Computed values

PBE+D3 gives Ag2Te (silver telluride) (space group #139) a ΔEf of 0.0 eV per atom. Measurements on Ag2Te (orthorhombic) find a formation enthalpy of -36 kJ/mol (298 K). PBEsol predicts that B4N3P (space group #8) has a ΔEf of -0.7 eV per atom. PBE+U gives Ba3Cr2SnO9 (space group P63mc) a ΔEf of -2.5 eV per atom. LDA gives CsLiMoO4 (cesium lithium molybdate) (space group #8) (remark: doubtful: it includes the strain energy of another functional's geometry) a ΔEf of -2.3 eV per atom.